Computed values

[HSE] substitutional N on an O site with added H near the amorphous HfO2/amorphous In2O3 interface, 0.6 Å into the amorphous In2O3 from interface 1 (remark: one site in one model; a metastable level; the glass itself may hold the carrier; the passivant doesn't stay bonded at the defect; includes a wider rearrangement of the stack; its depth differs with its charge; this method missed its lab check): (+2/+1) charge transition level above the a-In2O3 VBM = 1.97 eV